Calculated properties

We ran RPBE//rev-vdW-DF2 on dissociation of adsorbed SiH3Cl into SiH3* and Cl* on Ni-terminated δ-Ni2Si(100) (lattice parameters b < a < c) bearing 13.4 Si atoms per nm² (slab cell with a surface area of 1.05 nm²) (remark: the reactant is unbound in this method, so this means little) and found that its transition-state energy relative to the adsorbed reactant is 0.71 eV.
When a Ga atom (bonded to 4 O; 3.12 Å from the defect) at an O vacancy holding one H (charge -1; as H on metal; the missing O was bonded to 1 In and 3 Ga; nearest metals Ga at 1.8 Å, Ga at 2.0 Å, In at 2.5 Å, Ga at 2.5 Å and Ga at 3.1 Å) in amorphous In-Ga-Zn-O (In:Ga:Zn = 1:4:1) is calculated with r2SCAN (remark: not checked against measurements; a learned potential made the glass; metals trap two of the electrons, and in HSE06 such forms are almost never as stable as charge +1; without the cell's charged background, about 0.2 eV higher per unit of positive charge; with the core hole its sign may differ), the initial-state gallium 1s core-electron binding energy minus its mean value in the film without defects is -0.02 eV and the initial-state contribution to the Ga 1s binding energy shift, referenced to the same atom with no defect present is -0.08 eV.
We ran optB88-vdW//rev-vdW-DF2 on the reaction cyclo[CH(O)CHCHCHCHCH]* + O* → cyclo[CCHCH(O)CHCHCH]* + OH* on W(110) (remark: the same calculation in rev-vdW-DF2 missed its lab check) and found that its E_act vs. separately adsorbed reactants is 1.63 eV.
We ran r²SCAN+rVV10 on a near-interface oxygen vacancy in the a-Al2O3/SnO(001) stack (1.5 Å from interface 2 in a-Al2O3, coordinated by 3 Al) (remark: one site in one model; shallow levels aren't counted) and found that its thermodynamically stable charge state for all Fermi levels in the SnO gap is 0.00 e.
We ran r2SCAN on Sc diffusion via vacancies in RuAl (space group Pm-3m) (from substitutional Sc on the Ru sublattice plus an Ru vacancy, the most stable pair having Sc on an Al site) and found that its scandium Bader net charge in the minimum-energy state is 1.47 e, its m_Sc, lowest-energy state is 0 μB, its relaxation volume in the lowest-energy state is 7.7 Å3, its nearest scandium-ruthenium separation in the lowest-energy state is 2.59 angstrom and its nearest scandium-aluminum separation in the lowest-energy state is 2.83 angstrom.
We ran r²SCAN+rVV10 on 2H-phase MoTe2 (P63/mmc) with 4.17% Nb-for-Mo substitution (dopant concentration 5.4×10²⁰ cm⁻³) (bulk layered crystal, ordered array of neutral dopants, lattice fixed at undoped r2SCAN+rVV10, site symmetry -6m2) (remark: not checked against measurements) and found that its ⟨d_NN⟩ around Nb is 2.767 angstrom, its Nb off-centering distance is 0.00 angstrom and its mean undoped-host bond length at the substitution site is 2.722 angstrom.
When amorphous Ti30Si45C25 (melt-quenched, atoms at rest) is calculated with r²SCAN + Kubo-Greenwood on PBEsol geometries (remark: this method missed its lab check on glasses; glasses richer in Si come out far too low; some light atoms bonded to each other; not fully relaxed; a learned potential made the glass), the residual dc resistivity is 195 micro-ohm cm.
When the gas-phase formation of InClI2 and HCl from InCl2I and HI by protonolysis is calculated with ωB97X-D3(BJ), the length of the newly formed In–I bond in the first product is 2.59 angstrom, the BO_Mayer(In–I) of the new bond in product 1 is 1.12, the q_In (Hirshfeld, product 1) is 0.50 e, the length of the newly formed H–Cl bond in the second product is 1.28 angstrom and the Mayer bond order of the new H-Cl bond in the second product is 0.99.